Computed values

When cubic TiWCo<sub>6</sub> (space group Fm-3m) is calculated with vdW-DF2, the volume is 12.2 Å³/atom.
When HgP2 (space group P63/mmc) (+3% biaxial strain in the (0001) plane) is calculated with r2SCAN+D3(BJ), the volume is 23.3 Å³/atom.